Simulation summary

WSiC2 in R3m, (11-20) surface, 7.8 Å film by PBE → surface energy 1.92 J/m^2
orthorhombic CoFe in Cmmm, (100) facet, 7.1 Å film by EAM (force field) → surface energy 2.00 J/m^2
orthorhombic Sc2AlN3 in Cmc2_1, (100) facet, 10.6 Å film by PBE (remark: doubtful: it includes the strain energy of another functional's geometry) → surface energy 1.51 J/m^2
monoclinic Ti3CrN4 in C2/m, (010) facet, 4.4 Å film by optB88-vdW (remark: doubtful: it includes the strain energy of another functional's geometry) → surface energy 3.05 J/m^2
chalcopyrite cadmium tin arsenide, (110) facet, 8.6 Å film by PET-OMAD-S (machine-learned potential) → surface energy 0.51 J/m^2
tetragonal CoAgAl2 in P4/mmm, (110) facet, 8.1 Å film by MACE-MPA-0 (machine-learned potential) → surface energy 1.30 J/m^2
InGaSeTe in C2, (100) surface, 12.7 Å film by PBEsol (remark: doubtful: it includes the strain energy of another functional's geometry) → surface energy 0.14 J/m^2
chalcopyrite CuGaS2 in I-42d, (110) surface, 11.3 Å film by r²SCAN → surface energy 0.54 J/m^2